| Compound | Case | Theory | Remark | Core-level Ga 2p binding-energy shift (relative to its element's mean in the defect-free film) [eV] |
|---|---|---|---|---|
| InGaZnO$_{4}$ in a low-density amorphous state at 4.75 g/cm³ | Ga atom (neighbours O at 1.82, 1.86, 1.87 and 1.89 Å; nearest metal In at 2.96 Å; 2.83 Å from the defect) at interstitial H (charge +1; as a hydroxyl; nearest metals In at 2.6 Å, In at 2.6 Å, Ga at 2.8 Å, Zn at 3.4 Å and In at 3.5 Å) | r2SCAN ΔSCF | not checked against measurements; a learned potential made the glass; without the cell's charged background, about 0.2 eV higher per unit of positive charge | 0.19 |
| amorphous form of Ga$_{2}$O$_{3}$ | Ga atom (neighbours O at 1.87, 1.88, 1.93, 1.98 and 2.02 Å; nearest metal Ga at 2.82 Å; 2.64 Å from the defect) at interstitial H (charge +1; as a hydroxyl; nearest metals Ga at 2.5 Å, Ga at 2.6 Å, Ga at 2.9 Å, Ga at 3.0 Å and Ga at 3.3 Å) | r2SCAN ΔSCF | not checked against measurements; a learned potential made the glass; without the cell's charged background, about 0.2 eV higher per unit of positive charge | 0.37 |